self-adatom on the (101̄1) surface of hexagonal close-packed ruthenium, in a larger cell of 144 sites, ideal cut, lowest-energy termination by DFT-r2SCAN (remark: not checked against measurements; uses lower magnetic states in which it wasn't relaxed) => formation energy with respect to the bulk 0.81 eV